[r2SCAN+rVV10] Fm-3m NbN(100) on Fm-3m CaO(100) (remark: this method failed a lab check: work of separation): work of separation W_sep = 0.703 J m-2